Computed values

- FeSnSr2O6 (Fm-3m): LAK net spin moment 0.40 μB/atom